When C$_{10}$H$_8$As$_3$O$_6$Ta (C2) is calculated with PBEsol (remark: doubtful: it includes the strain energy of another functional's geometry), the E$_f$ is -0.19 eV per atom.